Simulation summary

| Crystal | Space group | Method | Mean density of states in a window of roughly ±0.4 eV centred on EF [states/eV per atom] |
|---|---|---|---|
| SiTiN2 | R-3m | optB88-vdW | 0.211 |